{"compound": "P6/mmm LaZn5(0001) on Fm-3m Li2S(111)", "method": "r2SCAN+rVV10 with HSE06 band edges", "remark": "this method failed a lab check: a barrier's change between two metals on one substrate", "electron barrier [eV]": 1.18, "hole barrier [eV]": 3.14}